r2SCAN+rVV10 run on shorted metal/ferroelectric/metal capacitor with P4mm BaTiO3 (001) on SrO-ended SrRuO3(001) (bottom) and under SrO-ended SrMoO3(001) (top), 17 cation planes thick, ending in TiO2, cubic perovskite SrRuO3 and cubic perovskite SrMoO3 strained to fit the film, abrupt single-domain model, polarized away from the top interface (remark: not checked against measurements; sensitive to the k-mesh; sensitive to spin; a band edge is near the Fermi level in r2SCAN+rVV10, so carriers may spill into the film) finished: electric displacement field at the center of the film = 31.4 μC/cm2